Computed values

We ran HSE06 on r2SCAN geometries on a Ga atom (bonded to 4 O; 3.65 Å from the defect) at an O vacancy holding one H (charge -1; as H on metal; the missing O was bonded to 2 In and 2 Ga; nearest metals Ga at 1.8 Å, In at 2.3 Å, In at 2.6 Å, Ga at 3.4 Å and Ga at 3.5 Å) in amorphous In-Ga oxide (In:Ga = 3:1) (remark: such values missed their lab check; a learned potential made the glass; the structure isn't a minimum in HSE06; it may ionize in a larger cell; metals trap two of the electrons, and in HSE06 such forms are almost never as stable as charge +1; includes a lasting rearrangement of the glass) and found that its gallium-71 quadrupolar coupling C_Q is 22.8 MHz.
When Ge dangling bond with two Ge and one O back bonds near the Ge(001)/Al2O3 interface (0.3 Å into the Ge from interface 2, the lower (001) face of Ge against Al2O3, total charge 0, reaction: Ge-H + H2O → Ge-OH + H2) is calculated with RPBE (remark: one path at one site in one model; not checked against measurements), the IS energy vs. isolated neutral passivated site + H2O(g) is 0.99 eV, the relative energy of the transition structure (zero: neutral passivated defect alone + gaseous H2O) is 2.62 eV and the E_FS relative to isolated neutral passivated site + H2O(g) is 1.97 eV.
When one S_Si substitutional defect at 5.1 Å depth under the C49-TiSi2(021) surface with Si termination (b the longest axis and a the shortest) is calculated with BEEF-vdW on rescaled rev-vdW-DF2 geometries (remark: the same calculation in rev-vdW-DF2 missed its lab check on pure metals; the real surface would probably be partly covered by its own adatoms), the energy to replace one silicon atom with sulfur, using gaseous H2S minus H2 as the source and solid silicon as the sink is 0.69 eV.
When the reaction AlH(CH3)2* → Al(CH3)2* + H* on Al-terminated γ-TiAl(110) precovered with 3.7 CH3CH(CH3)O per nm² (simulation cell of 1.37 nm² in the surface plane) is calculated with harmonic transition-state theory on RPBE//rev-vdW-DF2 (remark: the layer rearranges into a higher form than its reference, and a lower one may exist; the search may have missed a lower arrangement of the layer; the barrier may be far too high, as the top wasn't joined to the reactant; any barrier to entering the layer is left out; no saddle, as the path falls straight to the products; further bonds break past the saddle), the log10 of the reactive uptake coefficient at 300 °C, excluding site blocking by the layer is -11.5.
When the reaction NH3(g) → N(surface) + 3/2 H2(g) on N/Ru(10-10) with 1.1 N atoms nm⁻² adsorbed on the originally clean surface (lateral cell area of 0.92 nm²) is calculated with RPBE//r2SCAN+rVV10 (remark: r2SCAN+rVV10 missed its lab check; r2SCAN+rVV10's magnetism here may be an artefact), the average ΔE of reaction over the coverage range from zero to the present coverage is 0.51 eV.
We ran r2SCAN+rVV10 on the band of the twist of CH2 bonded to C and two Mo (mixed with the twist of CH2 bonded to C and three Mo; rock of CH2 bonded to C and two Mo; one mode per cell) at the reacting site after the step Et* → CH2=CH2* + H* (earlier: Et is adsorbed alone) on clean (110) surface of molybdenum (lateral cell size 1.1 nm²) (remark: not checked against measurements; the product may have lower forms) and found that its surface-normal component of the infrared intensity per cell is 0.0 km/mol.
When cadmium-doped Si3Ge (P-4m2) containing 7.5×10²⁰ cm⁻³ of substitutional Cd_Si (2.08% of that sublattice) (ordered alloy host, neutral periodic dopants, site surrounded by 2 Si and 2 Ge, undoped r2SCAN lattice kept, Wyckoff site symmetry mm2, no SOC) is calculated with TASK on r2SCAN geometries (remark: not checked against measurements; another form is close in energy, and other methods may prefer it; its carriers are neither clearly free nor bound; the valence band edge is ill-defined), the shift on doping of the fourth-lowest level into which the valence band edge splits is 0.383 eV and the spectral weight of the fourth-lowest level into which the valence band edge splits is 35 %.
When Si substituting for Ru at the coincidence interface of RuAl(110) with Ti(0001) (one solute atom per 1.26 nm², matched at 10:18 surface cells, rotated by 5.3°, Ti strained by -2.2% and -4.2%) is calculated with DFT (r2SCAN) (remark: this method missed its lab check; an idealized interface, with no sites tried inside the Ti; the conductor would break within itself first), the solute-induced change in the work of separation per solute atom in the Rice-Wang model, solute on the RuAl side after fracture (negative = embrittling) is -1.45 eV and the change in Griffith work of interfacial separation due to the solute, per unit area, solute on the RuAl free surface after cleavage is -0.18 J/m^2.